Calculated properties

scandium trialuminide (Al3Sc) (space group Pm-3m), aluminum–scandium divacancy | r2SCAN + transition-state theory with r2SCAN vibrations (remark: this method missed its lab check on diffusion in compounds; a lower path may exist) | log10 of the defect diffusion coefficient in cm²/s at 300 °C -18.4
InGaZnO4 (amorphous, low density, 5.24 g/cm³), Ga atom (with a share of the trapped electrons; neighbours O at 1.91, 1.93 and 1.94 Å; nearest metal Zn at 2.57 Å; 1.86 Å from the defect) at an O vacancy (charge 0; the missing O was bonded to 1 In, 2 Ga and 1 Zn; nearest metals Zn at 1.7 Å, Ga at 1.8 Å, Ga at 1.9 Å, In at 2.5 Å and Zn at 3.7 Å) | r2SCAN ΔSCF (remark: not checked against measurements; a learned potential made the glass) | Ga 2p chemical shift in binding energy, referenced to the average of all Ga sites in the defect-free film -0.40 eV
gas-phase dissociative ionization e⁻ + GaMe(SMe) → Ga(SMe)⁺ + CH3 + 2 e⁻ | ωB97M-V//ωB97X-D3(BJ) (remark: not checked against measurements) | thermochemical threshold E_th(0 K) 9.38 eV
HfO2/SiO2 on (001) Si0.75Ge0.25 coherently strained to silicon, O atom (bonded to 2 Si at 1.64 Å with an angle of 164°; 2.4 Å into the amorphous SiO2 from the Si0.75Ge0.25/SiO2 interface at the channel's upper face) in a stack | HSE06 ΔSCF (remark: atoms' shifts narrowly missed their lab check; one small model of the interface; the alloy is an ordered stand-in) | O 1s binding energy shift with respect to the average peak position within the amorphous SiO2 on the upper surface of the channel 0.11 eV
vacuum-separated HfO2 (001) slab containing 6 cation planes and constructed from the non-centrosymmetric orthorhombic structure (space group Pca2_1), polar axis along c, 1×2 supercell (52 Å²) with 2 OH⁻ adsorbed on the positive surface and 2 H⁺ on the negative surface, 2 Nd substituting for Hf and 1 oxygen vacancy, dopants in the outermost cation layer of the negative polar surface | r2SCAN+rVV10 (remark: not checked against measurements) | average effective coordination number of Nd 5.2 | mean neodymium bond length ⟨d⟩ 2.349 Å | average q_Bader(Nd) 2.19 e | Nd–Nd NN distance 5.02 Å | minimum distance between Nd and the oxygen vacancy 1.89 Å | average change in host bond vectors far from the dopant sites 0.02 Å
amorphous In-Ga-Zn oxide (In:Ga:Zn = 2:1:3), O vacancy (charge +1) | LAK on r2SCAN geometries (remark: not checked against measurements; a learned potential made the glass; such forms are almost never the stable ones; most sites may ionize in a larger cell; some sites aren't minima in HSE06) | site-averaged root-mean-square width of the overall ESR hyperfine envelope from In, Ga and H nuclei (17 sites) 243.4 mT | SD of the complete ESR hyperfine pattern from In, Ga and H (minimum of 17 sites) 39.1 mT | maximum standard deviation of the full EPR spectrum due to In, Ga and H hyperfine coupling among 17 sites 513.2 mT | site-to-site scatter (1σ, 17 sites) in the standard deviation of the entire EPR pattern arising from In, Ga and H hyperfine interactions 156.1 mT
interstitial Cl in amorphous Ga2O3, charge -1, as a chloride ion, with Cl bonded to Ga at 2.30 Å, Ga at 2.56 Å | DFT-r2SCAN (remark: a learned potential made the glass) | highest harmonic frequency from a partial Hessian of the defect atoms only 310 1/cm | AIM charge q(Cl) of that atom -0.66 e
reaction MoCp2Cl2* + O* → MoCpCl2* + cyclo[CH(O)CHCHCHCH]* on Mo(110) | RPBE//rev-vdW-DF2 (remark: this method puts whole depositions too far uphill) | energy of reaction with all species adsorbed separately -1.09 eV
argutite (germanium dioxide), diffusion of interstitial Al, path: the lowest for long-range travel along one line, charge +3 | DFT-HSE06 (remark: not checked against measurements) | ΔP_iso, saddle minus orientation-averaged ground state, positive when expanding the crystal 2.8 eV
clean Ru(0001) surface, reaction RuO4 → RuO4* (between the inhibitors) at a full inhibitor layer of hexafluoroacetylacetone (enol) (bound by Hhfac → C5HO2F6* + ½ H2; 2.5 per nm²), cell footprint 1.57 nm², gas pressure set to 10 Pa | transition-state theory on rev-vdW-DF2//r2SCAN+rVV10 (remark: not checked against measurements; from a constrained structure, not a true saddle; the top may be a constrained point on the way into the layer; with estimated vibrations) | base-10 logarithm of the per-site net rate in s⁻¹ at 150 °C, assuming no competing reactions -5.2 | base-10 logarithm of the per-site net rate in s⁻¹ at 250 °C, assuming no competing reactions -4.1 | base-10 logarithm of the per-site net rate in s⁻¹ at 350 °C, assuming no competing reactions -3.3
HF attack on a Si(OSiH3)F2-OSiH3 cluster representing SiO2 with Si–O bond rupture in aqueous medium, no further explicit waters, etchant at 1 mol/L, associative path | r2SCAN-D4/SMD//B3LYP-D4 (remark: this method missed its lab check) | maximum Gibbs energy rise from the reactants or any minimum to a later transition state at 25 °C 99.4 kJ mol⁻¹ | log10 of the Eyring rate constant per bond (s⁻¹) at 25 °C and 1 M etchant -4.6
ZnEt2 adsorbed on bare Si0.5Ge0.5(100), with buckled dimers (p(2×2)), molecular adsorption, coverage 0.82 nm⁻² | r2SCAN+rVV10 (remark: one random arrangement of the alloy; at best metastable, as a reacted form is lower in r2SCAN+rVV10) | surface deformation energy 0.03 eV | ΔE_def of the adsorbate 0.06 eV | ΔE_int of the deformed adsorbate and slab -0.92 eV | nonlocal vdW term of the adsorption energy -0.43 eV